Calculated properties

* MnSbO (P4/nmm): r2SCAN+rVV10 misfit strain for the best simple symmetry-preserving match to Fe(001) 1.8 %